MgO6TeW (R3) was studied in r2SCAN+rVV10 shifted to the HSE06 gap, where its direct absorption edge (α = 1 μm⁻¹) equals 4.90 eV, its calculated absorption onset relative to the band gap equals 0.49 eV, its direct absorption edge (α = 10 μm⁻¹) equals 4.91 eV, its linear absorption coefficient (direct transitions, 589 nm) equals 0.00 per μm and its theoretical maximum power conversion efficiency of a 0.5 μm thick solar cell from direct absorption equals 0.0 %.

Within DFT-r2SCAN, Al11CaPd (C2/m) is found to have an average Bader volume per Ca atom of 14.1 Å3, an average Bader volume per Pd atom of 28.0 Å3 and an average Bader volume per Al atom of 16.5 Å3.

AgK3Se4 (Immm) was studied in r2SCAN+rVV10, where its volume per atom equals 30.8 Å³/atom.

Within DFT-r2SCAN, CaPtAu2Ga4 (R-3m) is found to have an ε′(633 nm) of -15 and an ε″(633 nm) of 27.

Within DFT-r2SCAN, In3PtY4 (P4/mmm) is found to have a shortest Y–Pt bond length of 3.00 Å and a shortest Y–In bond length of 3.27 Å.

In5Sn6 (C2/m) was studied in DFT-r2SCAN, where its In 5s electron count per atom (filled states) equals 1.3, its occupied In 5s band center relative to the Fermi level equals -4.96 eV, its In 5p electron count per atom (filled states) equals 1.8, its occupied In 5p band center relative to the Fermi level equals -3.82 eV, its Sn 5s electron count per atom (filled states) equals 1.5 and its occupied Sn 5s band center relative to the Fermi level equals -6.84 eV.

Within r2SCAN+rVV10, CsMgSbTe3 (P21/m) is found to have a shortest Mg–Te bond length of 2.79 Å, a shortest Sb–Te bond length of 2.85 Å and a shortest Cs–Te bond length of 3.84 Å.

C2Hf3Zn (P63/mmc) was studied in DFT-r2SCAN, where its reflectivity (450 nm) equals 36 %, its reflectivity (550 nm) equals 36 %, its reflectivity (633 nm) equals 50 % and its reflectivity (650 nm) equals 50 %.